DFT results

Formula	System	Functional	Remark	Et − Ev (+3/+2), In0.5Ga0.5As [eV]	Et − Ev (+3/+1), In0.5Ga0.5As [eV]	Et − Ev (+2/+1), In0.5Ga0.5As [eV]
As vacancy near the interface of Al2O3 on cation-terminated In0.5Ga0.5As(001)	In0.5Ga0.5As side of interface 2 between the lower cation-terminated In0.5Ga0.5As(001) surface and Al2O3, depth 4.8 Å, site bonded to 2 Ga and 2 In	TASK	one site in one model; one charge is only metastable; the same calculation in HSE06 missed its lab check	-0.21	-0.54	-0.87